Simulation summary

r²SCAN run on orthorhombic HfTa2C3 (Immm) finished: ΔE_f = -0.85 eV atom⁻¹
r²SCAN+rVV10 run on rhombohedral silver antimony sulfide (R-3) finished: ΔE_f = -0.24 eV atom⁻¹; vs measured: AgSbS2 (phase not stated): formation enthalpy = -103 kJ/mol (298 K, EMF)
r²SCAN run on rhombohedral KAl8SnBi2Sb7 (R3m) finished: ΔE_f = -0.23 eV atom⁻¹
r²SCAN+rVV10 run on triclinic Ge2Te3 (P1) finished: ΔE_f = -0.04 eV atom⁻¹
r²SCAN run on tetragonal Ca4TlPb3 (P4/mmm) finished: ΔE_f = -0.61 eV atom⁻¹
r²SCAN run on Ca5Mg12Al12 (I-43m) finished: ΔE_f = -0.15 eV atom⁻¹
r²SCAN run on orthorhombic MoRuB4 (Pmmn) finished: ΔE_f = -0.36 eV atom⁻¹
r²SCAN+U run on trigonal Mo2Si2O7 (P-31m) finished: ΔE_f = -2.56 eV atom⁻¹
r²SCAN+rVV10 run on rhombohedral Hg3CdBr8 (R-3m) finished: ΔE_f = -0.65 eV atom⁻¹
r²SCAN run on tetragonal CdZnSnTe4 (I-4) finished: ΔE_f = -0.40 eV atom⁻¹
r²SCAN run on hexagonal HgGa2S2 (P-6m2) finished: ΔE_f = -0.59 eV atom⁻¹
r²SCAN run on ilmenite silver antimonate (R-3) finished: ΔE_f = -1.13 eV atom⁻¹